Simulation summary

optB86b-vdW predicts that the tantalum niobium nitride Ta₂Nb₃N₅ in No. 187 has a calculated band-gap energy of 0.00 eV. DFT-PBEsol gives the indium aluminum nitride InAl₂N₃ in No. 8 (+2% biaxial strain in the (010) plane) an average volume per atom of 12.4 Å^3/atom. PET-OMat-S (machine-learned potential) gives the zirconium tungsten nitride ZrW₂N₃ in No. 71 an average volume per atom of 10.9 Å^3/atom. PET-OMat-S (machine-learned potential) predicts that the titanium chromium nitride TiCrN₂ in No. 227 has a polycrystalline shear wave velocity of 4.375 km s⁻¹ and a Debye temperature (elastic) of 694.8 K. PBE+D3(BJ) predicts that W₂Ta₂S₃Se₅ in No. 156 has a density ρ of 8.589 g/cm3, a mean nearest-neighbour (NN) spacing of 2.501 Å, a lattice parameter a of 3.306 Å, a lattice parameter c of 24.94 Å and an average of the 6 shortest interatomic distances from the Ta site of 2.519 Å. Experimentally, K3Bi (Na3Bi type, P63/mmc) has a formation enthalpy of -54.1 kcal/mol (298 K). r2SCAN+D4 predicts that cubic K₃Bi (remark: doubtful: it includes the strain energy of another functional's geometry) has an E_f of -0.48 eV/atom. PET-MAD-S 1.6 (machine-learned potential) gives the zirconium titanium vanadium silicide ZrTi₂VSi₄ in No. 25 an average volume per atom of 15.3 Å^3/atom. In the lab, HfO2 (PbCl2 type, Pnma) shows a bulk modulus of 340 GPa. DFT (LDA) gives rutile HfO₂ in No. 136 a bulk modulus B of 245 GPa.